Computed values

enargite-type copper thiophosphate, point defect Te_Cu (site 1 of 2), 1 in 12; PBEsol+D3(BJ) (remark: doubtful: it includes the strain energy of another functional's geometry); substitutional energy: 2.90 eV
tetragonal Ba2F2BrI (P4mm), point defect Te_Br, 1 in 4; LDA (remark: doubtful: it includes the strain energy of another functional's geometry); substitutional energy: 3.62 eV